First-principles data

Q: What does HSE06 hybrid DFT give for orthorhombic Pt<sub>2</sub>Pd<sub>2</sub>Mg (Immm, #71)?
A: The D(E) averaged from about 0.2 eV below to about 0.2 eV above E<sub>F</sub> is 0.489 states/eV per atom.